Computed values

1. HfNiAs₂ (P6̄m2): r2SCAN+rVV10 volume 16.7 A^3/atom